DFT results

compound  space group  case  functional  remark  result
scandium indium gallium nitride (Sc2In2GaN5)  Cm  -  GGA-PBEsol  without LO-TO splitting  maximum zone-center phonon frequency (no LO-TO splitting) 591 1/cm
Cd5Ga3 intermetallic  Pmmm  +3% biaxial strain in the (010) plane  GGA-PBEsol  -  longest Ga bond length in the first coordination shell 3.436 Å; ε_⊥ (normal to the (010) plane) -3.181 %